RPBE-D3//r²SCAN+rVV10 run on HexSH adsorbed on α-cristobalite SiO2(101) with 2.4 OSiMe3 and 2.4 OH per nm², 0.61 intact molecules per nm² (remark: not checked against measurements; one of several forms of this termination) finished: adsorption energy (negative if bound) = -0.59 eV
ωB97M-V//r²SCAN+rVV10 run on GeCl4 on fluorinated α-Al2O3(0001) with 15.3 bridging F/nm², 0.73 intact molecules per nm² (remark: not checked against measurements) finished: adsorption energy (negative if bound) = -0.37 eV